Calculated properties

| Compound | Case | Method | Remark | Result |
|---|---|---|---|---|
| bare α-quartz SiO2(0001), closed by siloxane bridges | etch step (*O)4Si + H2O(g) → (*O)3Si(OH) + *OH (H2O breaking the Si-O back bond), in-plane cell area of 1.44 nm² | transition-state theory on rev-vdW-DF2//r2SCAN+rVV10 | r2SCAN+rVV10 missed its lab check on barriers; a higher saddle may lie on the way | log10 of the elementary-step rate per free surface site in s⁻¹ from the gas at p = 1 Torr and T = 25 °C -35.7; log10 of the elementary-step rate per free surface site in s⁻¹ from the gas at p = 1 Torr and T = 250 °C -19.8; log10 of the elementary-step rate per free surface site in s⁻¹ from the gas at p = 1 Torr and T = 600 °C -11.3; log10 of the elementary-step rate constant in s⁻¹ from the adsorbed state at T = 25 °C -29.8; log10 of the elementary-step rate constant in s⁻¹ from the adsorbed state at T = 250 °C -13.1 |
| 2×1-reconstructed Si(100) with each dimer atom terminated by one H | reaction Si-H* + SiCl4 → Si-SiCl3* + HCl (ligand exchange on a hydrogen-ended surface), surface supercell of 1.18 nm² | transition-state theory on rev-vdW-DF2//r2SCAN+rVV10 | not checked against measurements | common logarithm of the barrier-crossing frequency per free site, in s⁻¹, from the gas at 1 Torr and 100 °C -18.9; common logarithm of the barrier-crossing frequency per free site, in s⁻¹, from the gas at 1 Torr and 200 °C -14.4; common logarithm of the barrier-crossing frequency per free site, in s⁻¹, from the gas at 1 Torr and 300 °C -11.5; common logarithm of the barrier-crossing frequency per free site, in s⁻¹, from the gas at 1 Torr and 400 °C -9.4; log10 k_ads→TS (k in s⁻¹) at 100 °C -11.3; log10 k_ads→TS (k in s⁻¹) at 200 °C -6.2 |
| bare amorphous HfO2 | ligand transfer O* + CCl4 → O-CCl3* + Cl*, which hands Cl to a top Hf atom (originally bonded to 5 O), 1.19 nm² cell | transition-state theory on RPBE//r2SCAN+rVV10 | not checked against measurements; a lower path may exist; one patch of a glass that a learned potential made | log10 of the gas-surface reaction rate per open site in s⁻¹ at 1 Torr and 150 °C, gas phase as the initial state -12.5; log10 of the gas-surface reaction rate per open site in s⁻¹ at 1 Torr and 250 °C, gas phase as the initial state -9.7; log10 of the gas-surface reaction rate per open site in s⁻¹ at 1 Torr and 350 °C, gas phase as the initial state -7.8 |
| hydroxylated β-Ga2O3(010) with 5.8 terminal and 5.8 bridging OH/nm² | reaction O-H* + SnI4 → O-SnI3* + HI (first ligand exchange), surface supercell of 1.37 nm² | transition-state theory on RPBE//r2SCAN+rVV10 | r2SCAN+rVV10 missed its lab check on barriers; a higher saddle may lie on the way; the products lie above the transition state | common logarithm of the barrier-crossing frequency per free site, in s⁻¹, from the gas at 1 Torr and 200 °C -15.6; common logarithm of the barrier-crossing frequency per free site, in s⁻¹, from the gas at 1 Torr and 300 °C -12.9; common logarithm of the barrier-crossing frequency per free site, in s⁻¹, from the gas at 1 Torr and 400 °C -11.0 |
| amorphous Al2O3 with 7.2 F per nm² | ligand transfer F* + SiCl4 → Cl* + SiFCl3, which hands Cl to a top Al atom (originally bonded to 2 O and 2 F), 1.11 nm² cell | transition-state theory on r2SCAN+rVV10 | this method missed its lab check on barriers; one patch of a glass that a learned potential made; the surface is metastable, as it has a lower form | log10 of the gas-surface reaction rate per open site in s⁻¹ at 1 Torr and 150 °C, gas phase as the initial state -1.4; log10 of the gas-surface reaction rate per open site in s⁻¹ at 1 Torr and 250 °C, gas phase as the initial state -0.9; log10 of the gas-surface reaction rate per open site in s⁻¹ at 1 Torr and 350 °C, gas phase as the initial state -0.6; log10 k_ads→TS (s⁻¹) at 150 °C, adsorbed state as reactant 3.9; log10 k_ads→TS (s⁻¹) at 250 °C, adsorbed state as reactant 5.4; log10 k_ads→TS (s⁻¹) at 350 °C, adsorbed state as reactant 6.4 |
| amorphous Si3N4 with 4.3 F and 4.3 NH per nm² | etch step (*N)SiF3 + HCl(g) → *NH + SiClF3(g) (HCl breaking the last Si-N back bond; once the site has reacted with 2 HF), at the Si that starts bonded to F at 1.57, F at 1.57, F at 1.58 and N at 1.68 Å, whose 1.68 Å bond breaks, 1.16 nm² cell | transition-state theory on HSE06-D3(BJ)//r2SCAN+rVV10 | r2SCAN+rVV10 missed its lab check on barriers; its edge-sharing tetrahedra may be unusually reactive; one patch of a glass that a learned potential made; one site of one small amorphous model; the reference surface relaxed to a lower form; the surface is metastable, as it has a lower form | log10 of the elementary-step rate per free surface site in s⁻¹ from the gas at p = 1 Torr and T = 25 °C -11.3; log10 of the elementary-step rate per free surface site in s⁻¹ from the gas at p = 1 Torr and T = 250 °C -5.8; log10 of the elementary-step rate per free surface site in s⁻¹ from the gas at p = 1 Torr and T = 600 °C -2.7; log10 of the elementary-step rate constant in s⁻¹ from the adsorbed state at T = 25 °C -7.2; log10 of the elementary-step rate constant in s⁻¹ from the adsorbed state at T = 250 °C 0.5; log10 of the elementary-step rate constant in s⁻¹ from the adsorbed state at T = 600 °C 4.5 |
| H-terminated 4H-SiC(0001) (one H per surface Si atom) | etch step (*C)3SiH + HCl(g) → (*C)2SiHCl + *CH (HCl breaking the Si-C back bond), in-plane cell area of 0.98 nm² | transition-state theory on rev-vdW-DF2//r2SCAN+rVV10 | r2SCAN+rVV10 missed its lab check on barriers; on the hexagonally stacked one of this polytype's two terraces | log10 of the elementary-step rate per free surface site in s⁻¹ from the gas at p = 1 Torr and T = 25 °C -38.5; log10 of the elementary-step rate per free surface site in s⁻¹ from the gas at p = 1 Torr and T = 250 °C -20.8; log10 of the elementary-step rate per free surface site in s⁻¹ from the gas at p = 1 Torr and T = 600 °C -11.3; log10 of the elementary-step rate constant in s⁻¹ from the adsorbed state at T = 25 °C -32.4 |
| clean amorphous InGaZnO4 surface | etch step CH3F(g) → CH3 (on 1 O) + F (on 1 In and 1 Zn) (CH3F breaking its C-F bond), cell area 1.16 nm² | transition-state theory on HSE06-D3(BJ)//r2SCAN+rVV10 | not checked against measurements; one patch of a glass that a learned potential made | log10 of the gas-surface reaction rate per open site in s⁻¹ at 1 Torr and 250 °C, gas phase as the initial state -10.7; log10 of the gas-surface reaction rate per open site in s⁻¹ at 1 Torr and 600 °C, gas phase as the initial state -5.5; log10 k_ads→TS (s⁻¹) at 25 °C, adsorbed state as reactant -21.5; log10 k_ads→TS (s⁻¹) at 250 °C, adsorbed state as reactant -7.2; log10 k_ads→TS (s⁻¹) at 600 °C, adsorbed state as reactant 0.5 |
| clean β2(2×4)-reconstructed GaAs(001) | reaction HCl(g) → Cl* + H* (dissociative adsorption) at the two atoms of one dimer (bare As and bare As), at a top dimer, A_cell = 2.55 nm² | transition-state theory on rev-vdW-DF2//r2SCAN+rVV10 | r2SCAN+rVV10 missed its lab check on barriers; the saddle may be that of another motion | common logarithm of the barrier-crossing frequency per free site, in s⁻¹, from the gas at 1 Torr and 400 °C -1.6; common logarithm of the barrier-crossing frequency per free site, in s⁻¹, from the gas at 1 Torr and 550 °C -0.7; common logarithm of the barrier-crossing frequency per free site, in s⁻¹, from the gas at 1 Torr and 700 °C -0.2; decadic logarithm of the kinetic constant in 1/s for an intermediate crossing the barrier at 400 °C 0.1; decadic logarithm of the kinetic constant in 1/s for an intermediate crossing the barrier at 550 °C 2.4; decadic logarithm of the kinetic constant in 1/s for an intermediate crossing the barrier at 700 °C 4.0 |
| H-covered Si(001)-2×1 | reaction SiHCl(g) + H* → SiH2Cl* (insertion in a surface bond) at a surface Ge atom next to Si, surface supercell of 2.36 nm² | transition-state theory on r2SCAN+rVV10 | not checked against measurements; a lower path may exist | common logarithm of the barrier-crossing frequency per free site, in s⁻¹, from the gas at 1 Torr and 1000 °C 4.3; log10 k_ads→TS (k in s⁻¹) at 400 °C 10.9; log10 k_ads→TS (k in s⁻¹) at 600 °C 11.4; log10 k_ads→TS (k in s⁻¹) at 800 °C 11.6; log10 k_ads→TS (k in s⁻¹) at 1000 °C 11.8 |
| clean Ge(001)-2×1, strained by −1.5% in its plane | reaction Si2H6(g) → Si2H5* + H* (dissociative adsorption) at the two atoms of one dimer (bare Ge and bare Ge), 2.48 nm² cell | transition-state theory on HSE06-D3(BJ)//r2SCAN+rVV10 | r2SCAN+rVV10 missed its lab check on barriers | common logarithm of the barrier-crossing frequency per free site, in s⁻¹, from the gas at 1 Torr and 300 °C 2.2; common logarithm of the barrier-crossing frequency per free site, in s⁻¹, from the gas at 1 Torr and 400 °C 2.1; common logarithm of the barrier-crossing frequency per free site, in s⁻¹, from the gas at 1 Torr and 500 °C 2.1; log10 k_ads→TS (k in s⁻¹) at 300 °C 6.9; log10 k_ads→TS (k in s⁻¹) at 400 °C 7.7; log10 k_ads→TS (k in s⁻¹) at 500 °C 8.3 |
| amorphous Si2N2O with NH2, OH and NH surface densities of 1.7, 3.4 and 3.4 nm⁻², respectively | etch step (*NH)2(*O)Si(OH) + HCl(g) → (*NH)(*O)SiCl(OH) + *NH2 (HCl breaking the Si-N back bond), Si site with initial bond lengths Si-O 1.62, 1.66 Å and Si-N 1.70, 1.73 Å, breaking the 1.73 Å bond, 1.18 nm² cell | transition-state theory on r2SCAN+rVV10 | this method missed its lab check on barriers; a higher saddle may lie on the way; its edge-sharing tetrahedra may be unusually reactive; one patch of a glass that a learned potential made; one site of one small amorphous model; the saddle covers only a later part of the step; the surface is metastable, as it has a lower form | log10 of the elementary-step rate per free surface site in s⁻¹ from the gas at p = 1 Torr and T = 250 °C 0.3; log10 of the elementary-step rate per free surface site in s⁻¹ from the gas at p = 1 Torr and T = 600 °C 1.1 |